Calculated properties

Formula, Symmetry, Method, Electronic density of states near the Fermi level (within about 0.4 eV) [states/eV per atom]
hafnium titanium niobium nitride Hf₂TiNb₃N₆, P3m1, PBE+SOC, 0.323